Simulation summary

Q: What does PBEsol ΔSCF on r2SCAN+rVV10 geometries give for a surface O atom (bonded to 4 Zn; 1.6 Å below the adsorbate-free surface's top heavy atom) beside intact adsorbed iPrOH on fluorinated wurtzite ZnO(101̄0) with 11.9 F per nm² (coverage 0.75 per nm²) (remark: its lab check passed, but had no case like this; the surface is metastable, as it has a lower form; a bond of the surface opens)?
A: The O 1s BE (vs. E_vac of the adsorbate-free surface, one-point calibration to experiment) is 537.32 eV and the O 1s core-level shift with respect to the substrate line is 0.13 eV.

Task: estimate the HSE06 ΔSCF on r2SCAN+rVV10 geometries result for a surface O atom (bonded to Mo of the adsorbate; 0.1 Å above the adsorbate-free surface's top heavy atom) beside intact adsorbed MoF6 on bare (010)-oriented β-Ga₂O₃ surface (coverage 0.73 per nm²) (remark: its lab check passed, but had no case like this; the surface is metastable, as it has a lower form; partly dissociated, with a bond stretched by over 18%; at best metastable, as a reacted form is lower; a bond of the surface opens; less sure, as electrons probably drifted into a level that the hole pulls down).
Answer: O 1s BE (vs. E_vac of the adsorbate-free surface, one-point calibration to experiment) 537.22 eV and O 1s core-level shift with respect to the substrate line 0.93 eV

Task: estimate the PBEsol ΔSCF on r2SCAN+rVV10 geometries result for a surface O atom (bonded to H and Si, and to Hf of the adsorbate; donating an H bond to O; 2.8 Å below the adsorbate-free surface's top heavy atom; one of 2 alike) beside intact adsorbed HfCl4 on amorphous SiO₂ surface with OSiMe3 and OH densities of 2.1 and 2.1 nm⁻², respectively (coverage 0.69 per nm²) (remark: its lab check passed, but had no case like this; one small patch, and a learned potential made the glass; the surface is metastable, as it has a lower form).
Answer: O 1s BE (vs. E_vac of the adsorbate-free surface, one-point calibration to experiment) 538.11 eV and O 1s core-level shift with respect to the substrate line 0.57 eV

Task: estimate the PBEsol ΔSCF on r2SCAN geometries result for an added O atom (bonded to 1 Si at 1.58 Å and 1 Ti at 1.84 Å with an angle of 134°; 1.8 Å into the amorphous SiO2 from the electrode's outer plane) at interstitial O (1.8 Å into the amorphous SiO2 from the electrode's outer plane) in a stack of amorphous SiO2 between TiN(001) electrodes with 1.7 more O per nm² (remark: atoms' shifts narrowly missed their lab check; one small model of the interface; the oxide's binding energies are probably too high).
Answer: O 1s core-electron binding energy (CEBE) from the Fermi level, with one-line calibration to experiment 530.59 eV

Q: What does r2SCAN ΔSCF on r2SCAN+rVV10 geometries give for a surface O atom (bonded to 3 W, and to Mo of the adsorbate; 0.1 Å above the adsorbate-free surface's top heavy atom) beside the adsorbed product of the step MoO2Cl2 → MoO2Cl* + Cl* on W(110) with one threefold-site O atom per two top-layer W atoms (2×1 periodicity) (coverage 0.88 per nm²) (remark: its lab check passed, but had no case like this; the product may have lower forms)?
A: The O 1s BE (vs. E_F, one-point calibration to experiment) is 531.00 eV.

Task: estimate the r2SCAN ΔSCF on r2SCAN+rVV10 geometries result for a surface O atom (bonded to 3 Hf, and to Sn of the adsorbate; 0.5 Å below the adsorbate-free surface's top heavy atom) beside the adsorbed product of the step Sn(NMe2)4 → Sn(NMe2)3* + NMe2* on clean m-HfO₂(1̄11) (coverage 0.76 per nm²) (remark: its lab check passed, but had no case like this; the product may have lower forms).
Answer: O 1s BE (vs. E_vac of the adsorbate-free surface, one-point calibration to experiment) 535.39 eV, O 1s core-level shift with respect to the substrate line -0.09 eV, initial-state O 1s chemical shift referenced to the substrate signal 0.06 eV and final-state component of the O 1s CLS (referenced to the substrate line) -0.15 eV

Task: estimate the r2SCAN ΔSCF on r2SCAN+rVV10 geometries result for a surface O atom (bonded to 3 Zr, and to Sn of the adsorbate; 0.4 Å below the adsorbate-free surface's top heavy atom) beside intact adsorbed Sn(NMe2)4 on clean m-ZrO₂(1̄11) (coverage 0.75 per nm²) (remark: its lab check passed, but had no case like this).
Answer: O 1s BE (vs. E_vac of the adsorbate-free surface, one-point calibration to experiment) 534.93 eV, O 1s core-level shift with respect to the substrate line -0.22 eV, initial-state O 1s chemical shift referenced to the substrate signal -0.10 eV and final-state component of the O 1s CLS (referenced to the substrate line) -0.12 eV

Q: What does r2SCAN ΔSCF give for an O atom (bonded to 1 Si at 1.71 Å and 2 Al at 2.00 Å; bonded to the added Si; 3.8 Å into the amorphous Al2O3 from the electrode's outer plane) at Si on Al's site (2.2 Å into the amorphous Al2O3 from the electrode's outer plane) in a stack of amorphous Al2O3 between TiN(001) electrodes with 5.2 more O per nm² (remark: atoms' shifts narrowly missed their lab check; one small model of the interface; the stack has a lower, rebuilt form; the oxide's binding energies are probably too high)?
A: The O 1s core-electron binding energy (CEBE) from the Fermi level, with one-line calibration to experiment is 530.71 eV.